crystal & case & method & remark & result \\
\hline
H/Si(001)-(2×1) (fully covered apart from the reacting sites) & band of the wag of GeH2 bonded to two Si (mixed with the twist of GeH2 bonded to two Si; one mode per cell) at the reacting site before the step Cl* + H* → HCl(g) (with one atom from each of two neighbouring top atoms that aren't dimerised (GeH-Cl and GeH-H); each site atom also has an outer H), 2.4 nm² cell & DFT (PBEsol) & not checked against measurements & out-of-plane IR intensity per cell 0.0 km/mol \\
aqueous etch step in which HF breaks the Si-N bond of Si(OH)$_{2}$-NH in silicon nitride modeled as the ring cluster Si(OH)$_{2}$NH(SiH$_{2}$NH)$_{2}$ & 3 further explicit waters, etchant at 1 mol/L, associative path & LC-ωPBE-D3(BJ)/SMD//B3LYP-D4 & this method missed its lab check; ωB97M-V's Si-N barriers are far below those from measured etch rates & maximum Gibbs energy rise from the reactants or any minimum to a later transition state at 25 °C 41.4 kJ mol⁻¹; base-10 logarithm of the per-bond Eyring rate in s⁻¹ at 25 °C and an etchant concentration of 1 mol L⁻¹ 5.5 \\